PET-MAD-S 1.6+D3(BJ) (machine-learned potential) run on HRhS2 in No. 31 finished: mean atomic volume = 15.8 Å³ per atom